{"formula": "Al(CH3)3* → Al(CH3)2* + CH3* over CoAl(110) terminated by Al and Co, Cl precoverage 6.6 nm⁻²", "case": "periodic surface cell of 0.91 square nanometres", "xc": "harmonic transition-state theory on RPBE//rev-vdW-DF2", "remark": "the saddle has no imaginary mode on a rigid slab; the layer rearranges into a higher form than its reference, and a lower one may exist; DFT didn't follow the whole path; the reactant is unbound in this method, so this means little", "log10 kf(200 °C) in s⁻¹": -1.9, "log10 kf(300 °C) in s⁻¹": 0.3, "log10 kf(400 °C) in s⁻¹": 1.8}
{"formula": "ZrSi2", "sg": "Cmcm, no. 63", "case": "Cl bound to the Si vacancy, energetically preferred Si site, 10 Si and 4 Zr in the coordination shell of Cl", "xc": "r2SCAN+rVV10 on rescaled r2SCAN geometries", "remark": "not checked against measurements; includes the vacancy's move to another kind of site", "interstitial Cl–vacancy binding energy without zero-point correction (positive = attractive) [eV]": 3.69, "vacancy trap binding energy for the chlorine interstitial (attraction positive, r2SCAN ZPVE included) [eV]": 3.70}
{"formula": "clean RuAl(110)", "case": "ordered monolayer of the carboxylic acid C13H26O2 (R-COOH → RCOO* + ½ H2, R = dodecyl), surface density 5.32 molecules per nm², 2 in each cell", "xc": "optB88-vdW on rev-vdW-DF2 geometries", "remark": "this kind of calculation missed its lab check; r2SCAN+rVV10's magnetism here may be an artefact; such changes were mostly too negative; noisy by about 0.05 eV", "work function change upon coating [eV]": -1.38}
{"formula": "the aqueous cleavage of the Ta-N bond of TaO(OH)2-NHTaO(OH)2 (a cluster model of the oxidised surface of a nitride of Ta) by HO2⁻ (keeping its O-O bond)", "case": "3 further explicit waters, etchant at 1 mol/L, a path on which the metal first binds the new group", "xc": "ωB97M-V/C-PCM//B3LYP-D4", "remark": "this method missed its lab check; the metal has fewer neighbors than in many solids, so may react far more easily than its film; the metal may hold too few waters; ωB97M-V's barriers on metals are below measured ones; forms with a further bridge, which can be much lower, were left out", "activation free energy at 25 °C (largest rise from the reactants or any earlier minimum) [kJ/mol]": 61.3, "log₁₀(k_TST/s⁻¹) per bond (25 °C, [etchant] = 1 M)": 2.0}
{"formula": "amorphous Ga-Zn oxide (Ga:Zn = 2:1)", "case": "Ga atom (bonded to 4 O; 3.78 Å from the defect) at interstitial H (charge -1; as a hydroxyl; nearest metals Ga at 2.3 Å, Zn at 2.4 Å, Ga at 2.5 Å, Ga at 2.5 Å and Zn at 2.7 Å)", "xc": "LAK on r2SCAN geometries", "remark": "such values missed their lab check; a learned potential made the glass; metals trap two of the electrons; includes a lasting rearrangement of the glass", "quadrupole interaction constant C_Q of the ⁷¹Ga nucleus [MHz]": 16.9}
{"formula": "bare Ir(111) slab", "case": "Ti atom (bonded to 4 O) of intact adsorbed Ti(OiPr)4, at a coverage of 0.63/nm²", "xc": "r2SCAN ΔSCF on r2SCAN+rVV10 geometries", "remark": "not checked against measurements; less sure for a transition metal in a compound", "core-level Ti 2p3/2 binding-energy shift (relative to Ti bonded to 4 O in gaseous Ti(OiPr)4, after adding the adsorbate-free surface's work function) [eV]": -0.58, "initial-state part of the Ti 2p3/2 shift (relative to Ti bonded to 4 O in gaseous Ti(OiPr)4, after adding the adsorbate-free surface's work function) [eV]": 2.63, "final-state (screening) part of the Ti 2p3/2 shift (relative to Ti bonded to 4 O in gaseous Ti(OiPr)4, after adding the adsorbate-free surface's work function) [eV]": -3.21}
{"formula": "Si adsorbed on free-standing monolayer 1T-PtSe2", "xc": "HSE", "remark": "the same atoms are lower as another defect; such sites, shapes and spins missed their lab check", "Bader (QTAIM) charge of the Si atom, q = +1 [e]": 2.00, "spin magnetic moment per supercell, charge state 0 [Bohr magnetons]": 0.0, "shortest Si–Se interatomic distance at charge 0 [Å]": 2.19, "Bader (QTAIM) charge of the Si atom, q = 0 [e]": 2.09, "spin magnetic moment per supercell, charge state -1 [Bohr magnetons]": 1, "shortest Si–Se interatomic distance at charge -1 [Å]": 2.19}
{"formula": "4H-SiC", "case": "B_Si–Al_Si center, 4H polytype, charge -1, spin 1/2, on the hexagonal site of Si and the quasi-cubic site of Si, about Cs symmetry, nucleus: Al with 4 C at 1.97 to 2.02 Å, part of the defect, 3.13 Å from the atom with the most spin", "xc": "HSE", "e²qQ/h of ²⁷Al [MHz]": -3.24, "ηQ": 0.39, "atomic spin population (Voronoi partitioning) [electrons]": 0.006, "local p-channel spin population (PAW-sphere projection) [electrons]": 0.004, "d-projected spin magnetization within the atom's PAW sphere [electrons]": 0.001}
{"formula": "clean GaN(10-10)", "case": "ordered monolayer of the amine C6H7N (R-NH2 → RNH2*, R = phenyl), surface density 3.04 molecules per nm², 1 in each cell", "xc": "rev-vdW-DF2", "remark": "this kind of calculation missed its lab check; protons moved, so the layer isn't quite the equation's product", "film thickness from the topmost atom of the uncoated substrate to the topmost atom of the monolayer, ignoring hydrogen [Å]": 4.2}
{"formula": "amorphous multicomponent oxide with In, Ga and Zn cations in a mole ratio of 5:1:3", "case": "Ga atom (bonded to 4 O at 1.84 to 1.88 Å), quenched structure 5, no defects", "xc": "LAK on r2SCAN geometries", "remark": "such values missed their lab check; a learned potential made the glass", "quadrupole interaction constant C_Q of the ⁷¹Ga nucleus [MHz]": 8.6}
{"formula": "parallel AbC AbC-stacked bilayer ZnBr2 (CdI2-type)", "case": "bottom-up stacking notation, uppercase anions", "xc": "r2SCAN+rVV10", "remark": "rough, as the fitted sliding curve is poor", "interlayer shear frequency ωS in the rigid-layer model [cm^-1]": 13.4}
{"formula": "Ta4N5", "sg": "I4/m, no. 87", "case": "K_Ta center, chemical potentials bounded by the elemental phases or spontaneous vacancy formation, competing compounds not considered", "xc": "optB86b-vdW on r2SCAN geometries", "remark": "not checked against measurements", "heat of solution of bulk potassium at the Ta-rich limit [eV]": 5.21, "heat of solution of bulk potassium at the N-rich limit [eV]": 2.66}
{"formula": "bare Ni(111) slab", "case": "surface Ni atom (bonded to H and 9 Ni; level with the adsorbate-free surface's top heavy atom; one of 2 alike) beside the adsorbed product of the step N2H4 → NHNH2* + H* (N2H4 dissociates at a bond to H), at a coverage of 1.20/nm²", "xc": "RPBE ΔSCF on r2SCAN+rVV10 geometries", "remark": "the product may have lower forms; about the mean of a spin-split line", "EB(Ni 2p3/2) − EB(substrate Ni 2p3/2) [eV]": -0.19}
{"formula": "H-terminated Ge(001)-(2×1) except at the reaction site", "case": "reaction Si2H5* + H* → SiH2* + SiH4(g) (elimination from an adsorbed fragment; the group's SiH3 leaves with the other site's H, and its Si atom bonds to that site) at neighbouring atoms of two dimers in one row (Ge-Si2H5 and Ge-H), 2.56 nm² simulation cell", "xc": "r2SCAN+rVV10", "d(Si–H) at the TS (bond formed) [Å]": 1.54, "d(Si–Ge) at the TS (bond formed) [Å]": 3.91, "TS bond length of the Si–Si bond that is cleaved [Å]": 3.42, "TS bond length of the Ge–H bond that is cleaved [Å]": 1.88, "lower bound on the size of the imaginary frequency along the reaction coordinate at the TS [cm^-1]": 132}
{"formula": "amorphous gallium-zinc oxide (1:5 Ga:Zn)", "case": "Zn atom (bonded to 4 O; 3.46 Å from the defect) at an O vacancy holding one H (charge -1; as H on metal; the missing O was bonded to 2 Ga and 1 Zn; nearest metals Ga at 1.4 Å, Ga at 1.6 Å, Zn at 1.7 Å, Zn at 3.2 Å and Zn at 3.3 Å)", "xc": "r²SCAN", "remark": "such values missed their lab check; a learned potential made the glass; it may ionize in a larger cell; metals trap two of the electrons, and in HSE06 such forms are almost never as stable as charge +1", "⁶⁷Zn quadrupole coupling C_Q (eQV_zz/h) [MHz]": 19.1, "asymmetry parameter η of the electric field gradient tensor": 0.31}
{"formula": "zinc-blende GaAs", "case": "Ru_i center, M_tot = 1 μ_B at q = +1, M_tot = 2 μ_B at q = 0", "xc": "HISS", "remark": "such values missed their lab check", "vertical photoluminescence energy for electron capture at charge +1 [eV]": 0.84, "vertical defect-to-conduction-band transition energy, initial charge 0 [eV]": 1.23, "vertical emission energy for recombination of a valence band hole with the defect in charge state 0 [eV]": 0.49, "vertical excitation energy from the VBM to the defect level, initial charge state +1 [eV]": 0.88}
{"formula": "ZrO2", "sg": "P2_1/c, no. 14", "case": "cleavage along the (010) plane, baddeleyite-type, setting with a < b < c and β = 99°, cut at an interlayer spacing of 0.08 Å, O termination on both faces", "xc": "r²SCAN", "remark": "on a k-mesh that may miss the band edges", "theoretical bandgap at a rigid opening displacement of 1.05 Å [eV]": 2.83, "theoretical bandgap at a rigid opening displacement of 1.4 Å [eV]": 2.66, "theoretical bandgap at a rigid opening displacement of 1.9 Å [eV]": 2.45, "theoretical bandgap at a rigid opening displacement of 2.6 Å [eV]": 2.30, "theoretical bandgap at a rigid opening displacement of 3.6 Å [eV]": 2.27}
{"formula": "Re", "sg": "P6_3/mmc, no. 194", "case": "vacancy-mediated Y diffusion, replacing rhenium, with a rhenium-site vacancy as its partner", "xc": "r²SCAN", "net Bader charge of the Y atom in the transition state [e]": 1.44, "μ(Y) at the transition state [Bohr magnetons]": 0, "relaxation volume at the saddle point [Å³]": 6.2, "minimum Y-Re distance at the transition state [Å]": 2.73}
{"formula": "a-Si2N2O with NH2, OH and NH at 1.7, 3.4 and 3.4 per nm² respectively, after adsorption of 5.1 HCl per nm²", "case": "removal of one surface atom as NH3(g), in-plane supercell area: 1.18 nm2", "xc": "r2SCAN+rVV10", "remark": "not checked against measurements; a rebuilt layer, which a real surface needn't reach; an upper bound; one patch of a glass that a learned potential made; the starting surface has a lower form", "removal energy at the easiest site found, with any ligands taken from the surface [eV]": 1.64}
{"formula": "amorphous In-Ga oxide (In:Ga = 3:1)", "case": "O atom (bonded to 2 In and 1 Ga at 1.89 to 2.19 Å), defect-free, quenched sample 8", "xc": "LAK on r2SCAN geometries", "remark": "such values missed their lab check; a learned potential made the glass", "¹⁷O QCC (C_Q) [MHz]": 3.10}
{"formula": "Cu2O", "sg": "Pn-3m, no. 224", "case": "vanadium substitutional on Cu", "xc": "r²SCAN", "unpaired-spin count for q = +2": 2, "unpaired-spin count for q = +1": 3, "unpaired-spin count for q = -1": 3, "m_loc(V), q = +2, PAW-sphere projection [Bohr magnetons]": 1.99, "m_loc(V), q = +1, PAW-sphere projection [Bohr magnetons]": 2.19, "m_loc(V), q = -1, PAW-sphere projection [Bohr magnetons]": 2.08}
{"formula": "W(110)/monoclinic HfO2(010)/W(110) stack", "case": "W atom (bonded to 1 O at 2.17 Å and 10 W at 2.71 to 3.22 Å; bonded to the added O; 2.2 Å into the electrode from the electrode's outer plane) at interstitial O (2.5 Å into the electrode from the electrode's outer plane) in a stack", "xc": "r2SCAN ΔSCF", "remark": "atoms' shifts narrowly missed their lab check; one small model of the interface", "ΔBE (W 4f, same atom, with defect minus without) [eV]": 0.33}
{"formula": "the second transition state in the aqueous cleavage of the Si-O bond of SiF3-OSiH3 (a cluster model of SiO2) by HF", "case": "6 further explicit waters, etchant at 1 mol/L, associative path; at this point: Si-O forms", "xc": "B3LYP-D4/C-PCM", "distance between the central Si and the leaving O [Å]": 1.668, "magnitude of the imaginary frequency ν‡ [cm^-1]": 53, "length of the forming Si–O bond [Å]": 2.748, "angle between the incoming and leaving groups at the reaction center [°]": 77}
{"formula": "gas-phase protolysis MoH2(EtCp)2 + HCl → MoH(EtCp)2Cl + H2", "xc": "transition-state theory with Eckart tunneling on PBE0-D3(BJ)//ωB97X-D3(BJ)", "remark": "the same calculation in ωB97M-V missed its lab check on rates", "log10 k at 100 °C (high-pressure limit, k in cm³ molecule⁻¹ s⁻¹)": -28.1, "log10 k at 200 °C (high-pressure limit, k in cm³ molecule⁻¹ s⁻¹)": -24.9, "log10 k at 300 °C (high-pressure limit, k in cm³ molecule⁻¹ s⁻¹)": -22.8, "log10 k at 400 °C (high-pressure limit, k in cm³ molecule⁻¹ s⁻¹)": -21.3}
{"formula": "CoSi2 thermal ALD (Co(acac)3 → SiH4 → H2) on Co/Si-terminated CoSi2(110)", "case": "doses: 10 Pa for 2 s then 100 Pa for 10 s then 100 Pa for 10 s, with 5 s purges, acac: acetylacetonate", "xc": "a mean-field microkinetic model on rev-vdW-DF2 (worse than guessing on published processes)", "remark": "this model missed its lab check; the model has no sink for the precursor's carbon, so any that stays limits growth; saturation is unsure, as dense layers rebuild the surface; no growth of CoSi2, with solid SiC favoured; that may be false, as this functional puts deposition too far uphill", "net per-cycle Co growth at 200 °C [atoms/nm²]": 0.00, "net per-cycle Si growth at 200 °C [atoms/nm²]": 0.00, "net per-cycle Co growth at 300 °C [atoms/nm²]": 0.00, "net per-cycle Si growth at 300 °C [atoms/nm²]": 0.0081}
{"formula": "an O vacancy with added H near the interface of amorphous HfO2 on amorphous Al2O3", "case": "0.1 Å into the amorphous Al2O3 from interface 1", "xc": "HSE", "remark": "one site in one model; a lower structure may be missing; the passivant doesn't stay bonded at the defect; its depth differs with its charge; not checked against measurements", "H binding energy relative to interstitial H 4.6 Å into a-Al2O3, positive if bound, EF at the VBM of a-HfO2 [eV]": 0.47}
{"formula": "NbC", "sg": "Fm-3m, no. 225", "case": "vacancy-mediated Hf diffusion, replacing niobium, with a niobium-site vacancy as its partner", "xc": "r²SCAN", "net Bader charge of the Hf atom in the transition state [e]": 1.99, "μ(Hf) at the transition state [Bohr magnetons]": 0, "relaxation volume at the saddle point [Å³]": 5.6, "minimum Hf-C distance at the transition state [Å]": 2.01}
{"formula": "one Cl atom replacing one O atom in amorphous Ga-Zn oxide (Ga:Zn atomic ratio 1:1)", "xc": "HSE06 (relaxed in HSE06)", "remark": "a learned potential made the glass; not checked against measurements", "standard deviation over sites of the Fermi level, counted upwards from the conduction band minimum, at which the ion takes two electrons and parts into a neutral O vacancy and a distant ion (charge +1) [eV]": 0.38}
{"formula": "the reaction Pt(MeCp)(CH3)3(g) + 26 H2O2(g) → Pt(s) + 9 CO2(g) + 34 H2O(g)", "xc": "rev-vdW-DF2", "remark": "this method missed its lab check, putting depositions too far uphill", "reaction energy (electronic) [eV]": -81.39, "ΔrG at 200 °C, pi = 1 bar for every gas [eV]": -91.96, "ΔrG at 300 °C, pi = 1 bar for every gas [eV]": -94.06, "ΔrG at 400 °C, pi = 1 bar for every gas [eV]": -96.10}
{"formula": "β-Si3N4(0001) surface with 6.0 NH2/nm² and 6.0 NH/nm²", "case": "reaction Si-N-H* + Ti(NMe2)4 → Si-N-Ti(NMe2)3* + HNMe2 (next cycle's ligand exchange; following N-H* + SiCl4 → N-SiCl3* + HCl and then N-SiCl3* + NH3 → N-SiCl2(NH2)* + HCl and then N-SiCl2(NH2)* + NH3 → N-SiCl(NH2)2* + HCl and then N-SiCl(NH2)2* + NH3 → N-Si(NH2)3* + HCl; the grafted Si is bonded to one NH of the surface), computational cell spanning 1.50 nm^2", "xc": "RPBE//r2SCAN+rVV10", "remark": "not checked against measurements; includes a rearrangement after desorption", "ΔE for desorption of the volatile product [eV]": -0.96}
{"formula": "fluorinated monoclinic HfO2(-111) (restructured, F-bearing) after a surface uptake of 1.5 HF nm⁻²", "case": "in-plane supercell area: 1.31 nm2", "xc": "r2SCAN+rVV10", "remark": "a rebuilt layer, which a real surface needn't reach; from a provisional projection", "mean ICOHP for F-Hf pairs where the added F binds to 2 Hf [eV]": -4.52, "avg. F-Hf bond order from ICOBI, added F on 2 Hf": 0.44}
{"formula": "reaction Rh(EtCp)(cod)* → Rh(cyclo[C(CHCH3)CHCHCHCH])(cod)* + H* on Rh(211) precovered with 7.9 O per nm²", "case": "1.78 nm² cell, cod: 1,5-cyclooctadiene", "xc": "harmonic transition-state theory on RPBE//rev-vdW-DF2", "remark": "the barrier may be too high, as the path starts above the reactants' lowest state; the surface itself rearranges; the layer rearranges into a higher form than its reference, and a lower one may exist; any barrier to entering the layer is left out; may be too fast, as any rise to the separated fragments isn't counted", "base-10 logarithm of the reaction probability per incident gas molecule at 300 °C, if not blocked by the layer": -21.1}